Task: estimate the HSE06 result for tetragonal Fe<sub>4</sub>Ni<sub>3</sub>Pd<sub>2</sub>Pt in P4mm.
Answer: density of states within about 0.2 eV of the Fermi energy 0.426 states/eV per atom, spin polarisation in the vicinity of the Fermi level -45.53 % and largest single-site spin moment (m<sub>max</sub>) 3.421 μ_B